AuCa2Sr in No. 99 was studied in PET-OMat-S (machine-learned potential), where its lowest optical phonon at the zone centre (negative if imaginary) equals 63.78 cm⁻¹.